Computed values

We ran r2SCAN on interstitial H in amorphous In-Hf-Zn oxide (In:Hf:Zn = 3:1:2) (charge +1, as a hydroxyl whose O is bonded to Zn at 1.90 Å, Hf at 2.23 Å, with the next O 1.95 Å from H) (remark: a learned potential made the glass; this method's wavenumbers just missed their lab check) and found that its O-H stretching frequency in the harmonic approximation is 3590 cm^-1, its bond length d(O-H) is 0.971 Å and its H Bader charge is 0.58 e.

When interstitial H in amorphous In2O3 (in cells of 150 atoms) (-1 charge state, OH with O bonded to In×2 (2.10/2.19 Å), d(H···O) = 1.69 Å to the next O) is calculated with r2SCAN (remark: a learned potential made the glass; this method's wavenumbers just missed their lab check), the O-H stretching frequency in the harmonic approximation is 3320 cm^-1, the bond length d(O-H) is 0.982 Å and the H Bader charge is 0.58 e.

When hydrogen interstitial (H_i) in amorphous Sn-Zn oxide with Sn:Zn = 2:1 (charge state -1, H forms a hydroxyl on an O with three Sn neighbours (2.13, 2.13, 2.52 Å), nearest other O 1.83 Å from H) is calculated with r2SCAN (remark: a learned potential made the glass; this method's wavenumbers just missed their lab check), the O-H stretching frequency in the harmonic approximation is 3320 cm^-1, the bond length d(O-H) is 0.987 Å and the H Bader charge is 0.62 e.